Calculations on the gas-phase abstraction Pt(CH3)2(cod) + H → Pt(cyclo[CH2CH2CHCHCH2CHCHCH])(CH3)2 + H2 (cod: 1,5-cyclooctadiene) with ωB97X-D3(BJ) yield a Hirshfeld charge of Pt in the first product of 0.35 e, a new H-H bond length (product 2) of 0.76 Å and a Mayer bond order of the new H-H bond in the second product of 1.00.

Calculations on the gas-phase abstraction Pt(MeCp)(CH3)3 + Cl → Pt(cyclo[C(CH2)CHCHCHCH])(CH3)3 + HCl with ωB97X-D3(BJ) yield a Hirshfeld charge of Pt in the first product of 0.49 e, a Cl–H internuclear separation for the new bond in the second-listed product of 1.28 Å, a Mayer bond order (MBO) of the newly formed Cl–H bond in the second product of 0.99 and a q(Cl) (Hirshfeld, second product) of -0.13 e.